DFT results

Compound & Space group & System & Functional & Volume per atom [Å^3/atom] \\
\hline
FeN4 & P-1 & - & vdW-DF & 8 \\
Ca₂SnF₈ & C2/m & - & MS1 & 14 \\
CrCuTe₄ & P2/m & biaxial ε_∥ = +1.5%, (100) plane & DFT (PBEsol) & 25 \\
Sc₂C & P3̄m1 & biaxial ε_∥ = +0.5%, (0001) plane & HSE06 hybrid DFT & 18 \\